Simulation summary

compound & system & functional & shortest Zn-Cu distance [Å] & Bader charge of the Zn solute [e] & expansion normal to the boundary, relative to the clean one [Å] \\
\hline
Zn solute at the Σ13(320)[001] symmetric tilt grain boundary of fcc Cu & substituted for Cu, areal solute concentration 4.34 atoms/nm² & r2SCAN & 2.67 & 0.29 & 0.07 \\